First-principles data

r2SCAN meta-GGA gives the (V(Zn) + Cu(Zn)) complex in wurtzite ZnO (net magnetization 2 μB (q = -1), 1 μB (q = -2), metastable geometry for q = -1) a mass-weighted displacement ΔQ between the charge states (-1/-2) of 1.76 amu^½ Å and a largest displacement of an atom between the charge states (-1/-2) of 0.15 Å. rev-vdW-DF2//r2SCAN+rVV10 predicts that the reaction Ti(OiPr)4 → Ti(OiPr)3* + OiPr* (dissociative adsorption) on clean TiO2 anatase (101) (1.16 nm² surface cell) (remark: not checked against measurements) has an adsorption energy before reaction (negative if bound) of -2.08 eV, a reaction energy (from the separated reactants to the product) of -2.22 eV and a reaction energy (from the separated reactants to the product, at the best site found) of -2.57 eV. ωB97M-V/C-PCM//B3LYP-D4 predicts that Si–Si bond scission by OH⁻ in water for the silicon model cluster Si(OH)3–SiF3 (with 3 extra explicit water molecules and 1 M etchant, via an associative route) (remark: this method missed its lab check) has a Gibbs energy of the fourth transition state relative to the separated reactants (Si-O forms and 2 H transfers, 25 °C) of -8.6 kJ/mol and a Gibbs energy of the product complex relative to the separated reactants (25 °C) of -123.1 kJ/mol. rev-vdW-DF2 gives Al(CH3)3* on Al/Ir-terminated IrAl(110) precovered with 7.8 CH3/nm² (surface cell area 1.02 nm²) (remark: a rough estimate, and no saddle; the path's top lies elsewhere) an energy to press the molecule through the layer, relative to the gas of 1.74 eV. harmonic transition-state theory on rev-vdW-DF2 gives SiF3I* → SiF3* + I* on Si-terminated ZrSi2(021) (c < a < b) (remark: this method missed its lab check on barriers; the saddle is mainly another motion than the bond's breaking) a log10 of the forward rate constant in s⁻¹ (200 °C) of 11.0, a log10 of the forward rate constant in s⁻¹ (300 °C) of 11.2, a log10 of the forward rate constant in s⁻¹ (400 °C) of 11.3, a log10 of the backward rate constant in s⁻¹ (300 °C, per site at unit coverages) of -3.9 and a log10 of the reaction probability per collision from the gas (300 °C) of -1.7. HSE06 hybrid DFT predicts that Ga on Al's site next to Hf on Al's site in wurtzite AlN in P63mc (charge 0, spin 1/2, about C1 symmetry, nucleus: Ga with 4 N at 1.93 to 1.95 Å, part of the defect, 3.14 Å from the atom with the most spin) (remark: rough, as it's sensitive to the k-mesh; the isotropic part lacks core polarization) has an isotropic ⁶⁹Ga hyperfine coupling a of -11.2 MHz and an axial ⁶⁹Ga hyperfine coupling b (A∥ = a + 2b) of -0.91 MHz. RPBE//rev-vdW-DF2 predicts that N2H4* → NH2NH* + H* on Ru(10-15) already carrying 8.9 × 10¹⁴ O adatoms/cm² (surface cell area 1.35 nm²) (remark: the layer rearranges into a higher form than its reference, and a lower one may exist; the search may have missed a lower arrangement of the layer) has an activation barrier from the adsorbed reactant of 1.45 eV, a reverse activation barrier from the separately adsorbed products of 0.80 eV and an energy of the transition state less that on the clean surface, both relative to the gas of 0.70 eV. r2SCAN molecular dynamics predicts that one impact of a neutral 50 eV Ar atom on bromine-terminated silicon (100) in the 2×1 reconstruction (one Br at each end of every dimer) (incident at 30° from the normal, on a line that passes 1.73 Å from Br 2.1 Å above the top and 1.54 Å from Si 1.2 Å below the top, slab at 0 K, depths below the host's highest atom, negative above it) (remark: one trajectory, not a mean) has a distance from the projectile to its nearest atom (at 27.5 fs) of 2.02 Å, a distance from the projectile to its nearest atom (at 32.3 fs) of 2.40 Å, a distance from the projectile to its nearest atom (at 53.1 fs) of 1.43 Å, a distance from the projectile to its nearest atom (at 222 fs) of 2.88 Å, a distance from the projectile to its nearest atom (at 384 fs) of 2.81 Å and a distance from the projectile to its nearest atom (at 555 fs) of 2.68 Å. r2SCAN meta-GGA predicts that substitutional palladium on an tungsten site in a-W50Si20N30 (average over sites) (remark: a learned potential made the glass) has a Bader charge of Pd of -0.26 e, a Bader volume of Pd of 16.3 Å³, a magnetic moment of Pd of 0 μB and a distance from Pd to its nearest atom of 2.10 Å. PBEsol on rescaled r2SCAN geometries predicts that a free-standing 1.15 nm diameter [2-1-10] nanowire of Ta2N in P-3m1 (24 atoms per repeat, as Ta16N8) has a density of states at the Fermi level of 0.650 states/(eV atom). RPBE//rev-vdW-DF2 predicts that H2_ads → 2 H_ads on Rh(211) (preadsorbed acac, 2.2 nm⁻²) (1.78 nm² cell, acac: acetylacetonate) (remark: the clean surface's cell may differ in width) has an energy of the transition state less that on the clean surface, both relative to the gas of 0.32 eV. r2SCAN meta-GGA predicts that an H atom (of a hydroxyl; nearest O at 0.984 and 1.71 Å; its O has Zn at 2.07 Å (which has 5 O), In at 2.25 Å (4 O), In at 2.27 Å (6 O)) at an O vacancy holding two H (charge +2; as one H on metal and a hydroxyl; the missing O was bonded to 2 In and 2 Zn; nearest metals In at 1.9 Å, Zn at 2.1 Å, Zn at 2.2 Å, Ga at 3.1 Å and In at 3.2 Å) in amorphous In-Ga-Zn oxide (In:Ga:Zn = 1:1:4) (remark: such values missed their lab check, which had only other elements; a learned potential made the glass) has a quadrupole coupling C_Q of ²H of 0.229 MHz and a field-gradient asymmetry η of 0.06. r2SCAN+rVV10 gives the band of the C-H stretch of CH3 bonded to Si and W (the lower in wavenumber of 2 such; 2 modes per cell) at the reacting site after the step SiMe3(NMe2) → SiMe3* + NMe2* on bare W(110) (1.1 nm² cell) (remark: the product may have lower forms) a mean length of the stretching bonds of 1.129 Å and a Cartesian force constant between the bond's two atoms (along the bond) of 20.5 eV/Å². TASK gives H_i in the interfacial region of Si2N2O on Si(001) (2.7 Å into the Si from interface 1, bonded to 1 N at charge +1, bonded to 1 Si at charge -1) (remark: one site in one model; a metastable level in HSE06; the same calculation in HSE06 missed its lab check) a transition level above valence band of Si (0/-1) of 0.44 eV. PBEsol on rescaled r2SCAN geometries predicts that interstitial N in NiSi2 in Fm-3m (most stable site, N next to 2 Si and 1 Ni, N taken from NH3 with release of H2) (remark: not checked against measurements) has a solution energy (without zero-point energy) of 2.63 eV and a solution energy (with zero-point energy from r2SCAN) of 2.24 eV. HSE06 hybrid DFT gives an O vacancy with added F near the interface of SiO2 on Si0.75Ge0.25(001) strained to Si (0.3 Å into the Si0.75Ge0.25 from interface 1) (remark: one site in one model; this method missed its lab check) a transition level above valence band of Si0.75Ge0.25 (+1/-1) of 0.68 eV. LAK on r2SCAN geometries gives an O atom (bonded to 1 In, 1 Ga and 2 Zn; to 1 Ga and 2 Zn without the defect; 2.47 Å from the defect) at an O vacancy holding two H (charge 0; as two H on metals; the missing O was bonded to 2 In, 1 Ga and 1 Zn; nearest metals Zn at 1.7 Å, Ga at 2.0 Å, In at 2.8 Å, In at 2.8 Å and In at 3.2 Å) in amorphous 3:2:1 indium-gallium-zinc oxide (remark: such values missed their lab check; a learned potential made the glass; includes a lasting rearrangement of the glass) a quadrupole coupling C_Q of ¹⁷O of -2.42 MHz. r2SCAN meta-GGA predicts that F located at the Σ5 (001) twist grain boundary of fcc Cu (solute coverage of one atom per 0.64 nm²) (remark: not checked against measurements) has a free-surface segregation energy from a substitutional site in bulk Cu (negative if bound) (solute at its most stable site on either fracture surface) of -2.54 eV. rev-vdW-DF2 gives the dissociation step *SiCl2CH2CHCH2 → *CH2CHCH2 + *SiCl2 on the (110) facet of CoSi2 terminated by both Co and Si (remark: not checked against measurements) a reaction energy (each species adsorbed separately) of 0.62 eV. optB86b-vdW on r2SCAN geometries predicts that Sb migration by the vacancy mechanism in RhAl in Pm-3m (starting from Sb on Rh's site and a vacancy of Rh, whose lowest pair has Sb moved to Al's site) (remark: the same calculation in r2SCAN missed its lab check; may not be converged with the cell's size; an upper bound) has an activation energy of diffusion at a fixed vacancy concentration of 2.88 eV. r2SCAN meta-GGA predicts that an N atom (bonded to 5 Ti at 2.06 to 2.15 Å; 2.5 Å from the defect's centre; 2.1 Å into the electrode from the electrode's outer plane) at Al on Ti's site (0.4 Å outside the electrode's outer plane) in a stack of m-HfO2(010) with TiN(001) top and bottom electrodes (remark: one small model of the interface; the stack has a lower, rebuilt form) has a Bader charge of N (ground state) of -1.80 e. DD-PBE0 on HSE06 geometries predicts that Mo on Ti's site in tetragonal SrTiO3 in I4/mcm (charge -1, spin 3/2, about C4h symmetry, nucleus: Ti with 6 O at 1.88 to 1.99 Å, 3.9 Å from the atom with the most spin, mean of 6 alike) (remark: some of the distortion may be the host's own) has a net spin on the atom (in its Voronoi cell) of 0.094 electrons. RPBE predicts that Sb diffusion along the coincidence interface of Ru(0001) with Ti-terminated TiN(111) (matched at 16:13 surface cells, rotated by 13.9°, TiN strained by 0.3% and 0.3%) (remark: the same calculation in r2SCAN missed its lab check; an idealized interface) has an energy of the substitutional Sb above the most stable state of Sb there of 0.00 eV and an energy of the pair of substitutional Sb and a vacancy on Ru sites above the most stable state of Sb there of 1.22 eV. r2SCAN-D4/SMD//B3LYP-D4 predicts that the Ge–Si oxidation reaction between HO2⁻ and the Ge(SiH3)F2–SiH3 molecular cluster model of SiGe in aqueous solution (pathway other than the lowest located, oxidation via two or more elementary steps, 3 additional waters treated explicitly, 1 molar etchant) (remark: this method missed its lab check; rough, as a constrained structure stands in for a saddle; ωB97M-V's barriers for Ge and SiGe are far above those from measured etch rates) has a Gibbs energy barrier at 25 °C (largest rise from the reactants or any minimum reached first) of 58.8 kJ/mol.